Calculated properties

We ran HSE06 on a single water molecule incorporated molecularly or as two hydroxyl groups in amorphous indium gallium zinc oxide (In:Ga:Zn = 3:1:2) (at a site beside a void where it rests at charge 0 as two hydroxyls, with O bonded to Zn at 2.05 Å, In at 2.23 Å, In at 2.36 Å, and O bonded to In at 2.07 Å, In at 2.15 Å) (remark: a learned potential made the glass; not checked against measurements, and a related check on crystals missed; one site in one model) and found that its energy change on splitting the molecule into two hydroxyl groups is -0.33 eV. We ran PBEsol on r²SCAN+rVV10 geometries on a proton bonded to O at the 180° domain wall on (010) in polar orthorhombic (Pca2₁) ZrO₂ (tetragonal order reversed and polar layers in registry across the DW (local Pbca structure), defect charge +1, site (0.25, 0.25, 0.25) of the nonpolar reference cell, O site coordination 4, 1 defect/54 Å² of DW, DW propagation by O displacement across the cation plane) (remark: not checked against measurements) and found that its domain-wall motion barrier without the defect, for the same wall area is 0.650 eV. We ran r2SCAN on hydrogen at the coherent Rh(111)//Ru(0001) interphase boundary (area per solute 0.75 nm², surface cell ratio 1:1, relative rotation 0°, residual Ru strain -0.6% / -0.6%) (remark: this method missed its lab check; an idealized interface, with no sites tried inside the Ru; the host has moments that may be an artifact; the conductor would break within itself first) and found that its Rice-Wang ΔW_sep per solute, solute retained on the cleaved Rh surface (< 0 embrittling) is -0.82 eV and its segregation-induced change in ideal work of fracture per unit area, solute ending up on the Rh fracture surface is -0.18 J/m2. We ran ωB97M-V//ωB97X-D3(BJ) on the reactant complex of the gas-phase reaction MoCp2 + Si(NH2)4 → MoH(NHSi(NH2)3)Cp2 (triplet; second reactant: a molecular model of an amino group; surface modeled: silicon nitride) (remark: not checked against measurements) and found that its H − H(separated reactants) at 298 K is -22.3 kJ mol⁻¹. We ran CCSD(T)//ωB97X-D3(BJ) on dissociative electron attachment to gas-phase HfBr₃ yielding HfBr₂⁻ + Br (remark: not checked against measurements) and found that its thermochemical onset at 0 K is 2.97 eV. When cyclo[CCHCHCHCHCH]* → cyclo[CCCHCHCHCH]* + H* on Ru(101̄1) is calculated with harmonic transition-state theory on RPBE//rev-vdW-DF2, the log10(kf/s⁻¹) at 200 °C is 9.1, the log10(kf/s⁻¹) at 300 °C is 9.8, the log10(kf/s⁻¹) at 400 °C is 10.4 and the log10(k_rev/s⁻¹) at 300 °C, per site at unit coverages is 7.1. We ran HSE06 on interstitial O in monoclinic ZrO2 (P21/c) (charge -1, spin 1/2, about C1 symmetry, nucleus: O with 3 Zr at 2.05 to 2.16 Å, 2.52 Å from the atom with the most spin) (remark: this charge is never the stable one) and found that its ¹⁷O A-tensor eigenvalue of smallest magnitude is -2.56 MHz, its principal component of A(¹⁷O) with the second-largest magnitude is -2.64 MHz, its principal component of A(¹⁷O) with the largest absolute value is -20.2 MHz and its core-polarisation term of the isotropic ¹⁷O HFCC is 4.68 MHz. When the reaction HfCl4 → HfCl3* + Cl* at a full inhibitor layer of butanal (bound by butanal → C4H7O* + ½ H2; 5.6 per nm²) on bare TiN(100) (1.78 nm² cell, gas at 10 Pa) is calculated with transition-state theory on r²SCAN+rVV10 (remark: not checked against measurements; an unconfirmed saddle; other bonds change too; with estimated vibrations), the Arrhenius activation energy referenced to the adsorbed state at 250 °C is 0.04 eV, the log10(ν / s⁻¹) of the reaction out of the adsorbed state at 250 °C is 11.6, the log k (base 10, k in s⁻¹) for the surface reaction from the adsorbed state at 250 °C is 11.2, the log10 of the reverse rate constant in s⁻¹ at 250 °C is 3.9 and the log10 of the gross forward rate per site in s⁻¹ at 250 °C, not corrected for the reverse reaction is 1.6.